At the ωB97M-V without VV10//ωB97X-D3(BJ) level, gaseous CoF(iPr-amd) (name: (N,N'-diisopropylacetamidinato)fluorocobalt) (remark: not checked against measurements) shows a mean static electronic polarizability of 20.9 Å³.
According to ωB97M-V without VV10//ωB97X-D3(BJ), gaseous Zr(NMe2)3(O2CH) (name: tris(dimethylamido)(formato)zirconium) (remark: not checked against measurements) has a mean static electronic polarizability of 24.6 Å³.
According to ωB97M-V without VV10//ωB97X-D3(BJ), gaseous CoCp(C2Me2) (name: (2-butyne)(cyclopentadienyl)cobalt) (remark: not checked against measurements; a ground state's spin is unsure) has a mean static electronic polarizability of 19.5 Å³.
According to ωB97M-V without VV10//ωB97X-D3(BJ), gaseous Mo(vtms)(CO)4 (name: tetracarbonyl(vinyltrimethylsilane)molybdenum) (remark: not checked against measurements; a structure keeps a stray imaginary mode) has a mean static electronic polarizability of 28.7 Å³.
At the ωB97M-V without VV10//ωB97X-D3(BJ) level, gaseous Nb(iPr)F4 (name: tetrafluoro(isopropyl)niobium) (remark: not checked against measurements) shows a mean static electronic polarizability of 12.0 Å³.
At the ωB97M-V without VV10//ωB97X-D3(BJ) level, gaseous SbCl3(NMe3) (name: trichloro(trimethylamine)antimony) (remark: not checked against measurements) shows a mean static electronic polarizability of 20.2 Å³.
According to ωB97M-V without VV10//ωB97X-D3(BJ), gaseous Te(NH2)(NEt2) (name: amido(diethylamido)tellurium) (remark: not checked against measurements) has a mean static electronic polarizability of 16.1 Å³.
At the ωB97M-V without VV10//ωB97X-D3(BJ) level, gaseous Cr(CO)5(SMe2) (name: pentacarbonyl(dimethyl sulfide)chromium) (remark: not checked against measurements) shows a mean static electronic polarizability of 23.1 Å³.
According to ωB97M-V without VV10//ωB97X-D3(BJ), gaseous As(SMe)3 (name: tris(methanethiolato)arsine) (remark: not checked against measurements) has a mean static electronic polarizability of 20.5 Å³.
According to ωB97M-V without VV10//ωB97X-D3(BJ), gaseous Mg(tBu)2 (name: bis(tert-butyl)magnesium) (remark: not checked against measurements) has a mean static electronic polarizability of 20.4 Å³.
At the ωB97M-V without VV10//ωB97X-D3(BJ) level, gaseous PtMe2(PMe3) (name: dimethyl(trimethylphosphine)platinum) (remark: not checked against measurements) shows a mean static electronic polarizability of 19.8 Å³.
According to ωB97M-V without VV10//ωB97X-D3(BJ), gaseous MgCp(SiH3) (name: (cyclopentadienyl)(silyl)magnesium) (remark: not checked against measurements) has a mean static electronic polarizability of 16.8 Å³.